First-principles data

La$_{5}$Si$_{3}$ in contact with Si (111), with As segregation by r²SCAN with HSE06 band edges (remark: this method failed its lab check) => n-type Schottky barrier 0.40 eV, p-type Schottky barrier 0.72 eV
Ni (111) on top of LaScO$_{3}$ (100) (orthorhombic perovskite structure) by r²SCAN+rVV10 with HSE06 band edges => n-type Schottky barrier 2.74 eV
LaIr$_{2}$ in contact with AlN (0001) by r²SCAN with HSE06 band edges (remark: this method failed its lab check) => n-type Schottky barrier 3.16 eV, p-type Schottky barrier 2.45 eV
YAu in contact with 4H-SiC (0001) by r²SCAN with HSE06 band edges (remark: this method failed its lab check) => n-type Schottky barrier 1.54 eV, p-type Schottky barrier 1.60 eV
Hf$_{2}$Te (001) [C2/m]/Ag$_{3}$AsSe$_{3}$ (11-20) [R3c] interface by r²SCAN+rVV10 with HSE06 band edges (remark: this method failed a lab check: a barrier's change between two metals on one substrate) => n-type Schottky barrier 0.91 eV, p-type Schottky barrier 0.43 eV
Fd-3m LaRu2(110) on Cmc21 HfGeTe4(010) by r²SCAN+rVV10 with HSE06 band edges (remark: this method failed a lab check: a barrier's change between two metals on one substrate) => n-type Schottky barrier 0.19 eV, p-type Schottky barrier 0.46 eV
Rh$_{2}$Sb in contact with β-Ga$_{2}$O$_{3}$ (001) by r²SCAN with HSE06 band edges (remark: this method failed its lab check) => n-type Schottky barrier 1.33 eV, p-type Schottky barrier 2.86 eV
Ta$_{3}$B$_{4}$ in contact with Si (100) by r²SCAN with HSE06 band edges (remark: this method failed its lab check) => n-type Schottky barrier 0.47 eV, p-type Schottky barrier 0.65 eV